Simulation summary

At the r2SCAN+rVV10 level, the reaction CoCp(CO)2 → C7H4CoO2* + H* (by C-H scission; CoCp(CO)2 = dicarbonyl(cyclopentadienyl)cobalt) at a full inhibitor layer of bis(dimethylamino)dimethylsilane (bound by SiMe2(NMe2)2 → SiC6H17N2* + ½ H2; 1.9 per nm²) on bare Ru(0001) (1.57 nm² cell) (remark: an unconfirmed saddle; the inhibitors move aside, over an unknown barrier) shows a reacting C–H bond distance at the saddle point of 1.56 Å, a reacting H–Ru bond distance at the saddle point of 1.63 Å and a reacting C–Ru bond distance at the saddle point of 2.08 Å.